In the lab, RuSe2 (Pa-3) shows a = 5.93 Å (C2 (pyrite type), diffraction) and a density of 8.25 g/cm³ (pyrite). With DFT (PBEsol), we obtain for cubic ruthenium diselenide a lattice constant a of 5.914 Å, a density of 8.317 g/cm³ and a mean distance to the nearest neighbour of 2.459 Å.
Calculations on a sheet of ordered AsBrCl0.5I1.5 with PBEsol+D3 yield a calculated smallest direct gap of 2.273 eV.
With PW91, we obtain for a sheet of ordered Hf0.5Zr0.5O2 (+2% uniaxial strain in its plane, at right angles to a shortest lattice vector) an ionization potential of 8.09 eV.
Calculations on Rb2Pd3Se4 (space group No. 70) (+1% uniaxial strain along [010]) with DFT (PBEsol) yield a volume of 26.4 Å³ per atom.